Computed values

HSE06 on r²SCAN geometries gives heavily lead-doped β-Ga$_{2}$O$_{3}$ (C2/m) with dopants occupying 4.17% of the gallium sites (1.6×10²¹ atoms/cm³) (periodic array of neutral dopants, site beside 6 O, at the undoped r2SCAN lattice, site symmetry m, no spin-orbit coupling) (remark: not checked against measurements; another form is close in energy, and other methods may prefer it) a ΔE$_{VBM}$ (doped minus undoped, host cores aligned) of -0.010 eV, a spectral weight P$_{Km}$(k) of the valence band edge state of 89 %, a lead character of the valence band edge of 0.5 % and a VBM spin splitting (minority − majority) of 0.042 eV.
rev-vdW-DF2 on r²SCAN+rVV10 geometries predicts that a lone F atom on freestanding monolayer h-BN hosting a 21.8° tilt boundary of 5–7 rings with homonuclear N–N bonds (the relaxed defect's two sides differ, and one is called the upper, where it lands from below) has a net spin moment of 1 μB.
r²SCAN+rVV10 predicts that La,Nb-codoped polar orthorhombic ZrO$_{2}$ (Pca2₁) with 6.25% La and 6.25% Nb on the cation sites (clamped to the polar phase's (001) plane at 0% biaxial strain, in its own lowest orientation, one quasi-random Zr28La2Nb2O64 cell) (remark: not checked against measurements) has an energy above the polar Pca2_1 film of 0.0 meV per formula unit.
PBEsol ΔSCF on r²SCAN+rVV10 geometries predicts that a surface Al atom (bonded to H and 9 Al; level with the adsorbate-free surface's top heavy atom) beside the adsorbed product of the step B2H6 → H* + B2H5* (B2H6 dissociates at its B-H bond) on bare Al(111) (coverage 0.91 per nm²) (remark: its lab check passed, but had no case like this; the product may have lower forms) has an Al 2p3/2 core-level binding energy relative to E$_{F}$ (calibrated against one experimental peak) of 72.78 eV and a XPS chemical shift of Al 2p3/2 from the substrate component of 0.14 eV.
LAK on r²SCAN geometries gives an O atom (bonded to 1 In and 2 Ga; 3.89 Å from the defect) at interstitial H (charge +1; as a hydroxyl; nearest metals Ga at 2.4 Å, In at 2.6 Å, Ga at 2.7 Å, Ga at 2.9 Å and Ga at 3.0 Å) in amorphous ternary oxide containing indium and gallium in a mole ratio of 1 to 5 (remark: such values missed their lab check; a learned potential made the glass) an oxygen-17 quadrupolar coupling C_Q of 5.39 MHz.
r²SCAN+rVV10 gives a polar Pca2_1 ZrO$_{2}$(001) slab between the N faces of two TiN(111) electrodes shorted together (8 cation planes thick, rock-salt TiN strained to fit the film, abrupt single-domain model, polarization counted from cubic fluorite) (remark: not checked against measurements; an electrode reconstructed) a normalized out-of-plane polarization P/P$_{bulk}$ in the middle of the film of 132 %.
rev-vdW-DF2 gives Ir_3 cluster on the clean m-WO$_{3}$(001) surface (unreacted with the surface) (remark: the same calculation in r2SCAN+rVV10 missed its lab check) an energy of the heaped or upright form relative to the flat-lying form of 0.52 eV.
r²SCAN+rVV10 predicts that the reaction N2H4(g) + H* → N2H3* + H2(g) (exchange with a surface group; the molecule's H atom bonds to the surface group's H atom, and the rest of the molecule stays on the surface) at a surface Ga atom on otherwise adsorbate-free GaN(10$\bar{1}$0) surface (1.32 nm² cell) has a zero-point energy correction to the activation energy from the adsorbed state of -0.15 eV, a zero-point vibrational energy (ZPVE) correction to the TS energy, relative to the separated reactants of -0.07 eV and a zero-point vibrational contribution to the energy of reaction, from isolated reactants to isolated products of -0.17 eV.
ωB97M-V/C-PCM//B3LYP-D4 predicts that the aqueous cleavage of the Si-O bond of Si(OH)3-OH by HF2⁻ (6 further explicit waters, etchant at 1 mol/L, associative path) (remark: this method missed its lab check) has a ΔG(separated reactants → reactant complex) at 25 °C of 16.1 kJ/mol, a G(TS1) − G(separated reactants) for Si–F formation at 25 °C of 54.1 kJ/mol, a ΔG for forming the first intermediate, an adduct, from the separate reactants at 25 °C of 43.2 kJ/mol, a relative free energy at 25 °C of the adduct formed as the second intermediate, with the sum of the isolated reactants set to zero of 25.0 kJ/mol, a Gibbs free energy of TS3 (Si-O bond cleavage) relative to the separated reactants at 25 °C of 25.5 kJ/mol and a free energy of the product complex with respect to the isolated reactants at 25 °C of -5.7 kJ/mol.
r2SCAN meta-GGA predicts that an O atom (bonded to 1 In, 1 Ga and 1 Zn; 3.96 Å from the defect) at interstitial H (charge +1; as a hydroxyl; nearest metals Zn at 2.3 Å, Ga at 2.4 Å, In at 2.6 Å, Ga at 3.0 Å and In at 3.0 Å) in amorphous In-Ga-Zn oxide (In:Ga:Zn = 3:2:1) (remark: not checked against measurements; a learned potential made the glass; without the cell's charged background, about 0.2 eV higher per unit of positive charge; with the core hole its sign may differ) has an O 1s binding energy shift without final-state effects, relative to the O average in the defect-free film of -0.01 eV and an initial-state O 1s core-level binding energy shift relative to the same atom in the defect-free structure of -0.01 eV.
r²SCAN molecular dynamics predicts that the recoil ejection of Ti from the surface of bare TiN(111), ending in Ti (kick along the outward normal to the Ti atom, which has 3 Ti-N bonds to the surface and is outermost, 0.93 nm² cell at 0 K, one trajectory after a recoil of 7.34 eV) has a peak restoring force on Ti of 3.54 eV/Å, a displacement of Ti along the outward surface normal at the maximum restoring force of 0.70 Å, a polar angle of the outgoing velocity as the Ti comes free of 0 °, a tangential kinetic energy of the titanium atom as it breaks free of the surface of 0.00 eV, a substrate kinetic energy as the titanium atom escapes from the surface of 0.42 eV and a maximum displacement magnitude among slab atoms when the Ti recoil has just cleared the surface of 0.09 Å.
r²SCAN with semicore states gives an O atom (bonded to 4 Zn at 1.91 to 2.03 Å) in amorphous ternary oxide containing indium and zinc in a mole ratio of 1 to 5 (defect-free, quenched sample 3) (remark: such values missed their lab check; a learned potential made the glass) an oxygen-17 quadrupolar coupling C_Q of -2.61 MHz.
r²SCAN-D4/SMD//B3LYP-D4 predicts that the Zr–N hydrolysis step in wet etching of surface-oxidized zirconium nitride by aqueous acid (H$_{3}$O⁺ on the Zr(OH)$_{3}$-NH$_{2}$ cluster) (3 further explicit waters, etchant at 1 mol/L, hydrolysis) (remark: this method missed its lab check; the change with temperature is unreliable; the metal has fewer neighbors than in many solids, so may react far more easily than its film; the metal may hold too few waters; ωB97M-V's barriers on metals are below measured ones) has a lg(k/s⁻¹) per bond from Eyring theory at 80 °C and c(etchant) = 1 mol/L of 5.4 and a lg(k/s⁻¹) per bond from Eyring theory at 160 °C and c(etchant) = 1 mol/L of 6.7.
Experiment gives GaP (F-43m) a defect level below the conduction band of 92.6 meV, or 0.0926 eV (for Te, donor) and a defect level below the conduction band of 0.09 eV (for Te, donor, P site, optical or Hall). DD-RSH-CAM + a hydrogenic model with r²SCAN's band mass predicts that a Te atom occupying a P lattice site (Te$_{P}$) in gallium monophosphide (remark: this method missed its lab check) has a (0/+1) CTL above the VBM of 2.28 eV and a (0/+1) CTL below the CBM of 0.03 eV.
r²SCAN+rVV10 with HSE06 band edges predicts that a Sc atom occupying a Ge lattice site (Sc$_{Ge}$) in orthorhombic germanium(II) selenide (remark: this method missed its lab check on levels) has a zero-phonon transition energy for hole capture by the q = -1 defect of 1.11 eV, a relaxation energy for hole capture in charge state -1 of 0.56 eV, an average phonon energy for hole capture in charge state -1 of 15 meV, a S (Huang–Rhys, lower bound) for h⁺ capture at q = -1 of 37.3, a crossing-point barrier for nonradiative multiphonon hole capture by the center in charge state -1 of 0.13 eV and a FWHM at room temperature of the luminescence from hole capture by a centre of charge -1 of 0.41 eV.
DFT (PBEsol) predicts that the [$\bar{1}$2$\bar{1}$0]-oriented step edge on the (10$\bar{1}$0) face of cobalt metal [P6$_{3}$/mmc, #194] (unreconstructed, terrace ending in a close pair of planes, one layer high, from the vicinal (20-21) surface with terraces 7.9 Å wide, lowest-energy edge termination in PBEsol, whose least coordinated atom is Co with 8 neighbours) (remark: the same calculation in r2SCAN+rVV10 missed its lab check) has an E$_{step}$ per period along the step of 321 meV and a step line energy of 130.7 meV/Å.